First-principles data

We ran PBEsol on tetragonal ordered In0.5Al0.5P (P-4m2, #115) (uniaxial strain ε = -2% along [001]) (remark: doubtful) and found that its mean electron effective mass is 0.32 electron masses.
When tetragonal TiZrSr2O6 (P4/mbm, #127) is calculated with PBE (remark: doubtful), the mean electron effective mass is 0.69 electron masses.